Simulation summary

formula & space group & theory & hole mass (harmonic mean over directions) [m_e] \\
\hline
Sc3BiTe5Se & P21/m & r²SCAN & 0.451 \\